First-principles data

When V_{O} in sapphire (Al₂O₃) (charge +1, spin 1/2, about C2 symmetry, nucleus: O with 4 Al at 1.84 to 1.98 Å, 1.84 Å from the atom with the most spin, mean of 2 alike) is calculated with HSE06, the p-projected spin magnetization within the atom's PAW sphere is 0.011 electrons.

When gaseous FeCl(CO) (name: carbonylchloroiron) is calculated with r²SCAN-D4//ωB97X-D3(BJ) (remark: not checked against measurements), the ionization energy without geometry relaxation is 8.94 eV, the adiabatic ionisation energy is 8.58 eV, the vertical EA is 1.29 eV, the EA (adiabatic) is 1.46 eV and the vertical electron detachment energy of the anion is 1.55 eV.